Simulation summary

compound  symmetry  system  theory  Ga-As bond length (most elongated bond of this type) under a tensile strain of 0% [angstrom]  Ga-As bond length (most elongated bond of this type) under a tensile strain of 1% [angstrom]  Ga-As bond length (most elongated bond of this type) under a tensile strain of 2.5% [angstrom]  Ga-As bond length (most elongated bond of this type) under a tensile strain of 5% [angstrom]  Ga-As bond length (most elongated bond of this type) under a tensile strain of 7.5% [angstrom]  Ga-As bond length (most elongated bond of this type) under a tensile strain of 10% [angstrom]
gallium monoarsenide  No. 216  ordered substitutional alloy with Sn occupying 1/8 of the Ga sites, neutral Ga₇SnAs₈ supercell, space group F4̄3m, uniaxial tension along [111], all other stress components relaxed  r²SCAN  2.488  2.500  2.524  2.569  2.624  2.688